Formula & Method & F-H distance (broken bond, in the product) [Å] & F-H Mayer bond order (broken bond, in the product) & Ru-F distance (new bond in the product) [Å] & Ru-F Mayer bond order (new bond in the product) & Ru-H distance (new bond in the product) [Å] & Ru-H Mayer bond order (new bond in the product) \\
\hline
the gas-phase oxidative addition Ru(CO)3 + HF → RuHF(CO)3 & ωB97X-D3(BJ) & 2.88 & 0.00 & 1.95 & 0.65 & 1.54 & 0.93 \\